Simulation summary

HSE06 on a learned potential's paths predicts that Vac_S migration in ScBiS3 in R3c (ion charge: -2, path: the easiest) has a migration energy barrier of 0.52 eV.
DFT (r2SCAN) predicts that the (11-2) face of Rh2Y5O12 in C2/m (terminated by O over RhO4) has a magnetization integrated within the sphere around each topmost Rh atom of 0.83 Bohr magnetons.